| Formula | Space group | Functional | Remark | Highest zone-center phonon [cm-1] |
|---|---|---|---|---|
| PbAl$_{2}$Co$_{2}$ | P$\bar{3}$m1, no. 164 | PET-OMat-S (machine-learned potential) | without LO-TO splitting | 344 |
| ZrCrIr6 | P4/mmm | MACE-MPA-0 (machine-learned potential) | without LO-TO splitting | 219 |